DFT results

r²SCAN+rVV10 predicts that a single Ru adatom on graphene under 1.5% of biaxial tension has a shortest interatomic distance to C at the equilibrium adsorption site (lowest in energy) of 2.24 Å, a height above the topmost atom of the clean surface at the most stable adsorption site of 1.70 Å, a net atomic charge from Bader analysis at the most stable site of 0.48 e and an unsigned Hirshfeld spin moment of the adatom in its ground-state adsorption site of 1.72 μB.